DFT results

Q: What does DD-PBE0 on HSE06 geometries give for Os on Ti's site in tetragonal SrTiO3 (I4/mcm) (charge +2, spin 1, about C1 symmetry, nucleus: Ti with 6 O at 1.88 to 2.01 Å, 3.94 Å from the atom with the most spin) (remark: hardly checked against measurements for such a metal; some of the distortion may be the host's own)?
A: The isotropic ⁴⁷Ti hyperfine coupling a is 0.82 MHz and the axial ⁴⁷Ti hyperfine coupling b (A∥ = a + 2b) is -0.05 MHz.

Task: estimate the HSE result for Ga on Ti's site next to a vacancy of O in rutile TiO2 (P42/mnm) (charge +2, spin 1/2, about C1 symmetry, nucleus: Ti with 6 O at 1.90 to 2.01 Å, 4.44 Å from the atom with the most spin).
Answer: isotropic ⁴⁷Ti hyperfine coupling a -0.62 MHz, axial ⁴⁷Ti hyperfine coupling b (A∥ = a + 2b) -0.15 MHz, quadrupole coupling eQVzz/h of ⁴⁷Ti -15.5 MHz, field-gradient asymmetry η 0.42 and net spin on the atom (in its Voronoi cell) 0.001 electrons

Q: What does r2SCAN on HSE06 geometries give for C on O's site next to Ti on Zr's site in monoclinic ZrO2 (P21/c) (charge +1, spin 1/2, on the O site with 3 Zr at a mean 2.09 Å, about C1 symmetry, nucleus: Ti with 1 C at 1.97 Å and 6 O at 1.98 to 2.28 Å, part of the defect, 1.97 Å from the atom with the most spin) (remark: transition-metal guests' couplings missed their lab check; this charge is never the stable one; much of the isotropic part may be the PAW potential's error; the orbital term is left out, and may be large; in a test radical the isotropic part was over 25% off the all-electron value)?
A: The isotropic ⁴⁷Ti hyperfine coupling a is 1.34 MHz.

Q: What does PBEsol on HSE06 geometries give for the N_C-Ti_Si complex in 4H-silicon carbide (P63mc) (4H polytype, charge 0, spin 1/2, on the hexagonal site of C and the quasi-cubic site of Si, about Cs symmetry, nucleus: Ti with 3 C at 2.01 to 2.13 Å and 1 N at 2.11 Å, part of the defect and with the most spin) (remark: transition-metal guests' couplings missed their lab check; much of the isotropic part may be the PAW potential's error; the orbital term is left out, and may be large)?
A: The isotropic ⁴⁷Ti hyperfine coupling a is 21.2 MHz.